Crystal  Symmetry  Functional  Formation energy per atom [eV atom⁻¹]  measured
W4Fe4Si3As  P-43m  DFT-r2SCAN  -0.07  -
Mn₅B₃  I4/mcm  DFT-r2SCAN  -0.31  -
Sr₂MgS₃  P6₃/mmc  r2SCAN+rVV10  -2.04  -
Gd₃O₄  C2/m  DFT-r2SCAN  -3.50  -
CoGaGe₂  R-3m  DFT-r2SCAN  0.02  -
Co₂Ni₄B  I4/mmm  DFT-r2SCAN  -0.05  -
Y₄GaN₅  R-3m  DFT-r2SCAN  -1.44  -
Zn₂Ni₂O₅  Cm  r2SCAN+U  -1.28  -
CuZrSbO₅  P2₁/c  r2SCAN+rVV10  -2.18  -
diarsenic pentoxide  C2/c  r2SCAN+U  -1.24  As2O5 (P212121): formation enthalpy = -927.04 kJ/mol (298 K)
Co₄Ni₄Zn  I4/mmm  DFT-r2SCAN  0.00  -
YFeSi2  Cmcm  DFT-PBEsol  -0.76  -